Calculated properties

Mg3ZnS2O2 (Cmmm) | DFT (PBEsol) | ⟨ε∞⟩ 5.195 | n∞ (orientational average) 2.279
KNaTaNbO6 (F-43m) | DFT (PBE) | ⟨ε∞⟩ 5.815 | n∞ (orientational average) 2.411 | signed birefringence (nε − nω) 0.000